First-principles data

praseodymium oxysulphide (P-3m1) by MACE-MPA-0 (machine-learned potential) -> volume 19.4 Å³ per atom
Pd<sub>3</sub>Pt<sub>2</sub> (I4/mmm) by PBEsol -> volume 14.7 Å³ per atom
HfWO5 (Pm), -1% biaxial strain in the (001) plane by r2SCAN -> volume 12.6 Å³ per atom
HgAg<sub>2</sub>SiS<sub>4</sub> (Pmn2<sub>1</sub>), under biaxial strain of -4.5% in the (001) plane by PBEsol -> volume 20.7 Å³ per atom
MgIr2Ga2 (P4/mbm), at 6 GPa by LDA -> volume 14.3 Å³ per atom
SnHgAgCuTe<sub>4</sub> (I-4), under biaxial strain of +0.75% in the (001) plane by BEEF-vdW -> volume 34.4 Å³ per atom
In5Sn2 (C2/m), +0.5% uniaxial strain along [100] by MACE-MPA-0 (machine-learned potential) (remark: doubtful: it relaxed to a cell whose proportions differ from the given one's by over 8%) -> volume 27.4 Å³ per atom
Cu<sub>3</sub>CoMg<sub>2</sub>O<sub>6</sub> (Pm), spin-parallel state by PBEsol -> volume 9.7 Å³ per atom
VTa<sub>2</sub> (I4/mmm) by PBEsol -> volume 16.1 Å³ per atom
Cs3Hg3P2 (R-3m) by PBEsol -> volume 31.6 Å³ per atom
CuIr<sub>6</sub>Fe (P4/mmm), -2.4% uniaxial deformation along [110] by SOGGA (remark: doubtful) -> volume 13.1 Å³ per atom
NaLiMgZrSe4 (P2/m) by HSE06 -> volume 21.8 Å³ per atom